hexagonal K4Ra2SnAs4 (#169) was studied in r2SCAN+rVV10, where its density ρ equals 4.34 g/cm3, its E_hull (compound itself excluded from the hull) equals -30 meV per atom and its energy of cohesion equals 2.89 eV atom⁻¹.
Within DFT (r2SCAN), tetragonal LuZr2Si2 (#127) is found to have a density ρ of 7.07 g/cm3, an energy of cohesion of 5.83 eV atom⁻¹ and a total density of states (TDOS) at E_F of 0.78 per eV per atom.
Within r2SCAN+rVV10, SnS (Ama2) is found to have a density ρ of 5.13 g/cm3, an E_hull (compound itself excluded from the hull) of 19 meV per atom and an energy of cohesion of 3.77 eV atom⁻¹. In experiments on SnS (Pnma), the cohesive energy is 682 kJ/mol (heats of formation). In experiments on SnS (herzenbergite, Pnma), the density is 5.197 g/cm³ (calculated from X-ray cell).
monoclinic Ag2FeO3 (#12) was studied in PBE+U, where its density ρ equals 6.53 g/cm3 and its total density of states (TDOS) at E_F equals 0.09 per eV per atom.
monoclinic NaClF2 (#12) was studied in DFT (r2SCAN), where its density ρ equals 2.48 g/cm3 and its energy of cohesion equals 2.77 eV atom⁻¹.
alpha-AgVO3 (#15) was studied in r2SCAN+U, where its density ρ equals 4.75 g/cm3 and its E_hull (compound itself excluded from the hull) equals 7 meV per atom. Measurements on AgVO3 (orthorhombic) find a density of 5200 kg/m³, or 5.2 g/cm³.
Within DFT (r2SCAN), orthorhombic MgNiSi (#40) (non-spin-polarized) is found to have a density ρ of 4.62 g/cm3, an energy of cohesion of 4.08 eV atom⁻¹ and a total density of states (TDOS) at E_F of 0.25 per eV per atom.
Within r2SCAN+D4, triclinic (P3N3Br2Cl4)(Br2) (#1) is found to have a density ρ of 2.59 g/cm3 and an E_hull (compound itself excluded from the hull) of 59 meV per atom.
Within r2SCAN+U+rVV10, rhombohedral AlMoO3 (#148) is found to have a density ρ of 5.63 g/cm3.
Within DFT (r2SCAN), rhombohedral CuS (#166) is found to have a density ρ of 4.42 g/cm3, an energy of cohesion of 3.59 eV atom⁻¹ and a total density of states (TDOS) at E_F of 0.957 per eV per atom. Experiment gives CuS (P63/mmc) a cohesive energy of 670.2 kJ/mol (standard enthalpy of atomisation at 298 K). Experiment gives CuS (hexagonal, P63/mmc) a density of 4.76 g/cm³ (298 K).
Ba2ScNbO6 (P-3m1) was studied in DFT (r2SCAN), where its density ρ equals 5.83 g/cm3, its E_hull (compound itself excluded from the hull) equals 45 meV per atom and its energy of cohesion equals 6.54 eV atom⁻¹.
Within r2SCAN+rVV10, orthorhombic LiTlO (#59) is found to have a density ρ of 7.74 g/cm3, an E_hull (compound itself excluded from the hull) of 20 meV per atom and an energy of cohesion of 3.60 eV atom⁻¹.
Tl2Y2SnTe5 (R3m) was studied in DFT (r2SCAN), where its density ρ equals 6.42 g/cm3, its E_hull (compound itself excluded from the hull) equals 12 meV per atom and its energy of cohesion equals 3.75 eV atom⁻¹.
LaTe (Pm-3m) was studied in DFT (PBE), where its density ρ equals 7.23 g/cm3, its E_hull (compound itself excluded from the hull) equals 126 meV per atom, its energy of cohesion equals 4.79 eV atom⁻¹ and its total density of states (TDOS) at E_F equals 0.72 per eV per atom. In the lab, LaTe (cubic, Fm-3m) shows a density of 6.68 g/cm³ (theoretical density).
Within DFT (r2SCAN), tetragonal Ta2Os (#140) is found to have a density ρ of 17.42 g/cm3, an E_hull (compound itself excluded from the hull) of 241 meV per atom, an energy of cohesion of 8.15 eV atom⁻¹ and a total density of states (TDOS) at E_F of 0.80 per eV per atom.
Within DFT (r2SCAN), tetragonal MoOs5Si4 (#123) is found to have a density ρ of 14.73 g/cm3, an E_hull (compound itself excluded from the hull) of 28 meV per atom, an energy of cohesion of 6.78 eV atom⁻¹ and a total density of states (TDOS) at E_F of 0.33 per eV per atom.
tetragonal Sc2W3Os2Ir (#123) was studied in DFT (r2SCAN), where its density ρ equals 15.78 g/cm3, its energy of cohesion equals 7.29 eV atom⁻¹ and its total density of states (TDOS) at E_F equals 0.35 per eV per atom.
Within DFT (r2SCAN), Ti2CuAlB5 (Cmcm) is found to have a density ρ of 4.86 g/cm3, an E_hull (compound itself excluded from the hull) of 35 meV per atom, an energy of cohesion of 6.07 eV atom⁻¹ and a total density of states (TDOS) at E_F of 0.13 per eV per atom.
Within DFT (r2SCAN), cubic Pa4OsTe3 (#229) is found to have a density ρ of 12.21 g/cm3, an E_hull (compound itself excluded from the hull) of 413 meV per atom, an energy of cohesion of 5.40 eV atom⁻¹ and a total density of states (TDOS) at E_F of 1.52 per eV per atom.
orthorhombic Cs2YSb2 (#71) was studied in DFT (r2SCAN), where its density ρ equals 3.88 g/cm3, its E_hull (compound itself excluded from the hull) equals 168 meV per atom and its energy of cohesion equals 2.86 eV atom⁻¹.
Within DFT (r2SCAN), orthorhombic Mg2PtO4 (#65) is found to have a density ρ of 6.60 g/cm3, an E_hull (compound itself excluded from the hull) of 17 meV per atom and an energy of cohesion of 4.92 eV atom⁻¹.
Within DFT (r2SCAN), orthorhombic Cs2CuF4 (#64) is found to have a density ρ of 4.92 g/cm3, an E_hull (compound itself excluded from the hull) of -39 meV per atom and an energy of cohesion of 3.80 eV atom⁻¹.
tetragonal UOS (#129) was studied in r2SCAN+rVV10, where its density ρ equals 9.61 g/cm3. In experiments on it, the density is 9.644 g/cm³ (tetragonal).
Within DFT (r2SCAN), cubic Cs2RbAs (#216) is found to have a density ρ of 4.28 g/cm3 and an energy of cohesion of 1.64 eV atom⁻¹.
tetragonal Ba2CoFe2O7 (#113) was studied in r2SCAN+U, where its density ρ equals 4.73 g/cm3 and its E_hull (compound itself excluded from the hull) equals 63 meV per atom.
CsAcRu2O7 (P4/mmm) was studied in DFT (r2SCAN), where its density ρ equals 6.77 g/cm3, its E_hull (compound itself excluded from the hull) equals 32 meV per atom and its energy of cohesion equals 5.20 eV atom⁻¹.
cubic LiRa2IO6 (#225) was studied in DFT (r2SCAN), where its density ρ equals 7.70 g/cm3, its E_hull (compound itself excluded from the hull) equals -24 meV per atom and its energy of cohesion equals 4.22 eV atom⁻¹.
OsO2 (I4/m) was studied in DFT (r2SCAN), where its density ρ equals 10.79 g/cm3, its E_hull (compound itself excluded from the hull) equals 106 meV per atom and its energy of cohesion equals 5.54 eV atom⁻¹. When OsO2 (P42/mnm) is measured, the density is 11.37 g/cm³ (294.55 K, brown form) and the cohesive energy is 5.47 eV per atom (heats of formation).
rhombohedral Fe3VO6 (#146) was studied in DFT (r2SCAN), where its density ρ equals 5.24 g/cm3, its E_hull (compound itself excluded from the hull) equals 14 meV per atom and its energy of cohesion equals 5.50 eV atom⁻¹.
Within DFT (r2SCAN), Li5TaO5 (I-4) is found to have a density ρ of 4.99 g/cm3, an E_hull (compound itself excluded from the hull) of 53 meV per atom and an energy of cohesion of 5.21 eV atom⁻¹.
monoclinic CsCoCl4 (#15) was studied in r2SCAN+rVV10, where its density ρ equals 3.57 g/cm3, its E_hull (compound itself excluded from the hull) equals 103 meV per atom and its energy of cohesion equals 3.20 eV atom⁻¹.
CsCuHfTe3 (Cmcm) was studied in DFT (PBE), where its density ρ equals 6.32 g/cm3, its E_hull (compound itself excluded from the hull) equals -62 meV per atom, its energy of cohesion equals 3.76 eV atom⁻¹ and its total density of states (TDOS) at E_F equals 0.07 per eV per atom.